With r2SCAN+rVV10, we obtain for strontium-doped ZnO, hexagonal BN-like polymorph with planarity enforced, 16.7% cation-site doping (stress-free, one quasi-random Zn40Sr8O48 cell) an average Bader charge of Zn of 1.28 e, an average Bader charge of Sr of 1.54 e and an average Bader charge of O of -1.33 e.